First-principles data

According to DFT-PBEsol, the band of the Si-H stretch of SiH3 bonded to Ge (one mode per cell) at the reacting site before the step SiH3* → SiH* + H2(g) (at two bonded surface atoms (Ge-SiH3 and Ge-H)) on otherwise H-passivated (110) surface of Si (1.3 nm² supercell) has a harmonic normal-mode frequency of 2168 cm-1. According to r2SCAN+rVV10, the band of the bend of OH bonded to Si (the highest in wavenumber of 3 such; one mode per cell) at the reacting site after the step O-H* + SiMe2(NMe2)2 → O-SiMe(NMe2)2* + CH4 on α-cristobalite SiO2(101) with 4.9 single silanols per nm² (1.6 nm² cell) (remark: such values missed their lab check in r2SCAN+rVV10; the product may have lower forms) has a harmonic normal-mode frequency of 1229 cm-1 and a harmonic freq. (deuterated, H → D) of 888 cm-1.